Computed values

Compound, Case, Method, Remark, Formation energy with Fermi level in mid gap [eV]
double perovskite YSr2SbO6, "Vac_Sb, optimal growth conditions for forming the defect", r²SCAN with HSE06 band edges, further charges may be stable, 5.67